First-principles data

At the HSE06-D3//r2SCAN+rVV10 level, SiH$_{2}$Cl$_{2}$ adsorbed on GaN(0001) with NH$_{2}$ on 3/4 of the top Ga atoms and NH$_{3}$ on the remaining 1/4 (associative (non-dissociative) adsorption at 0.95 nm⁻²) (remark: not checked against measurements; the slab has an unscreened polarization field) shows an adsorption energy (negative if bound) of -0.43 eV.
At the harmonic transition-state theory on r2SCAN+rVV10//rev-vdW-DF2 level, RuH$_{2}$(PF$_{3}$)$_{4}$(ads) → RuH$_{2}$(PF$_{3}$)$_{3}$(ads) + PF$_{3}$(ads) on RuAl(100) with Al termination (remark: the same calculation in rev-vdW-DF2 missed its lab check on barriers; only an estimate, as no saddle converged) shows a log10 of the forward rate constant in s⁻¹ (200 °C) of 10.2, a log10 of the forward rate constant in s⁻¹ (300 °C) of 10.8, a log10 of the forward rate constant in s⁻¹ (400 °C) of 11.2 and a log10 of the reaction probability per collision from the gas (300 °C) of -1.2.
According to r2SCAN+rVV10//rev-vdW-DF2, solid Y(iPr-guan)3 (molecular solid, space group: P-1, formula units per primitive cell: 2) (remark: the same calculation in rev-vdW-DF2 missed its lab check on differences between like compounds; melting and decomposition are ignored) has a log10 of the vapor pressure in Pa (25 °C) of -8.7, a log10 of the vapor pressure in Pa (150 °C) of -0.7, a log10 of the vapor pressure in Pa (200 °C) of 1.3, a log10 of the vapor pressure in Pa (250 °C) of 2.9 and a sublimation temperature at a vapor pressure of 1 Torr of 497 K.
At the transition-state theory on RPBE//r2SCAN+rVV10 level, the etch step *ReCl4 + *Cl → ReCl5(g) (the Re is an adatom, and takes Cl from the terrace) on Re(0001) with 3.8 Cl per nm² on its terrace (1.05 nm² cell) (remark: not checked against measurements; a higher saddle may lie on the way; the products lie above the transition state) shows a log10 of the rate constant of crossing the barrier in s⁻¹ (25 °C) of 6.4, a log10 of the rate constant of crossing the barrier in s⁻¹ (250 °C) of 9.1 and a log10 of the rate constant of crossing the barrier in s⁻¹ (600 °C) of 10.4.
At the r2SCAN+rVV10//rev-vdW-DF2 level, the reaction Ti(Cp)* → Ti* + (Cp)* on N/Ti-terminated TiN(100) (remark: the same calculation in rev-vdW-DF2 missed its lab check; the saddle has no imaginary mode on a rigid slab) shows an activation barrier from the adsorbed reactant of 2.02 eV.
According to PBEsol ΔSCF on r2SCAN+rVV10 geometries, a Si atom (bonded to 2 N and 2 C) of intact adsorbed SiMe2(NMe2)2 on bare a-InGaZnO$_{4}$ surface (adsorption density 0.86 nm⁻²) (remark: not checked against measurements; one small patch, and a learned potential made the glass) has a core-level Si 2p3/2 binding-energy shift (relative to Si bonded to 2 N and 2 C in gaseous SiMe2(NMe2)2) of 1.86 eV.
At the hybrid DFT (HSE06) level, a silicon dopant on an oxygen site in α-quartz germania (#152) (remark: this charge state isn't settled) shows a distance from the Si atom to its nearest neighbour, O (charge +4) of 1.60 Å, a displacement of the Si atom from the lattice site (charge +4) of 1.61 Å, a distance from the Si atom to its nearest neighbour, O (charge +3) of 1.61 Å, a displacement of the Si atom from the lattice site (charge +3) of 1.55 Å, a distance from the Si atom to its nearest neighbour, O (charge +2) of 1.58 Å and a displacement of the Si atom from the lattice site (charge +2) of 2.35 Å.
According to hybrid DFT (HSE06), oxygen interstitial defect in a-In-Ga-O, In/Ga = 1/5 (at a site where it rests at charge 0 as a peroxide ion, with O bonded to Ga at 1.88 Å, In at 2.13 Å, and O bonded to Ga at 1.86 Å, Fermi level at the conduction band minimum, against ½O2) (remark: a learned potential made the glass; not checked against measurements, and a related check on crystals missed; one site in one model) has a formation energy (charge 0) of 1.02 eV.
At the optB86b-vdW level, an antiparallel SnSe$_{2}$ homobilayer with the stacking sequence AbC CbA (in-plane lattice strained -2% along both axes, site letters run upward, cations lowercase and anions uppercase) (remark: not checked against measurements; sensitive to the choice of valence shells) shows an energy relative to AbC AcB stacking of 93.99 meV per unit cell and an interlayer spacing between the facing atomic planes of 3.784 Å.
According to HSE06 (partly with r2SCAN force constants) + T-matrix and Boltzmann transport, an iron dopant on a silicon site in 3C-silicon carbide (charge state +1, 1 unpaired electron, free-carrier scattering neglected, defect concentration 1 × 10²⁰ cm⁻³) (remark: the same calculation in r2SCAN missed its lab check on dopants that give free carriers; leaves out scattering by the defect's spin or reorientation; may not be converged in the phonon mesh; from a small supercell, whose images affect the defect strongly) has a lattice thermal conductivity at 300 K (with only the defect's mass change) of 337 W/(m K).
At the DD-PBE0 on HSE06 geometries level, a germanium dopant on a silicon site in α-quartz silicon dioxide (charge -1, spin 1/2, about C1 symmetry, nucleus: O with 2 Si at 1.61 Å, 3.43 Å from the atom with the most spin) (remark: a lower, rearranged state exists) shows an isotropic ¹⁷O hyperfine coupling a of -9.50 MHz, an axial ¹⁷O hyperfine coupling b (A∥ = a + 2b) of -0.99 MHz, a quadrupole coupling eQVzz/h of ¹⁷O of -5.58 MHz and a net spin on the atom (in its Voronoi cell) of 0.021 electrons.
At the RPBE on rescaled r2SCAN geometries level, a freestanding 0.23-nm-thick (10-10)-oriented thin film of ruthenium metal (#194) (2 atomic planes, top and bottom Ru-terminated and truncated 0.78 Å above the next plane, [0001] transport at 300 K) (remark: not checked against measurements; the relaxation wasn't fully converged) shows a ballistic conductance per width (Fermi level shifted by -0.2 eV) of 5.62 G₀/nm, a ballistic conductance per width (Fermi level shifted by -0.1 eV) of 5.91 G₀/nm, a ballistic conductance per width (Fermi level shifted by +0.1 eV) of 5.80 G₀/nm and a ballistic conductance per width (Fermi level shifted by +0.2 eV) of 5.09 G₀/nm.
At the DFT (r2SCAN) level, O-site N in amorphous Ga-Zn mixed oxide ([Ga]:[Zn] = 1:2) (O site originally coordinated by four Zn atoms at 1.96, 1.97, 1.99 and 2.00 Å) (remark: a learned potential made the glass; not checked against measurements, and a related check on crystals missed; a single hole may be bound too weakly; one site in one model; the holes would rather be in the valence band) shows a transition level below conduction band (+1/0) of 1.83 eV and a transition level above valence band (+1/0) of -0.14 eV.
At the LAK level, ZrCuSn (#62) (r2SCAN-relaxed structure, b < a < c) shows a ballistic conductance per area (across the (001) plane) of 0.268 ×10¹⁵ S/m², a ballistic conductance per area (across the (100) plane) of 0.424 ×10¹⁵ S/m², a ballistic conductance per area (across the (010) plane) of 0.296 ×10¹⁵ S/m², a ballistic conductance per area (across the (110) plane) of 0.347 ×10¹⁵ S/m², a ballistic conductance per area (across the (101) plane) of 0.396 ×10¹⁵ S/m² and a ballistic conductance per area (across the (011) plane) of 0.293 ×10¹⁵ S/m².
According to RPBE//rev-vdW-DF2, the reaction Co(iPr-dad)2(g) + 2 SiH2I2(g) → CoSi2(s) + 3 CH3CCH(g) + 2 CH3CN(g) + 1/2 C2H4(g) + 2 HCN(g) + 5 H2(g) + 4 HI(g) (iPr-dad: 1,4-diisopropyl-1,4-diazabutadiene) (remark: this method missed its lab check, putting depositions too far uphill) has an electronic reaction energy of 11.07 eV, a reaction free energy with each gas at 1 bar (200 °C) of -0.39 eV, a reaction free energy with each gas at 1 bar (300 °C) of -2.39 eV and a reaction free energy with each gas at 1 bar (400 °C) of -4.39 eV.
According to r2SCAN+rVV10, wurtzite AlN with Sc on 25% of the cation sites ((0001) film at 0% biaxial strain, one quasi-random Al36Sc12N48 cell, lowest unconstrained path found for polarization reversal in 48 formula units) has a volume per cation site (at the transition state) of 22.59 Å³, a c/a ratio (at the transition state) of 1.563 and a calculated band gap (at the transition state) of 3.31 eV.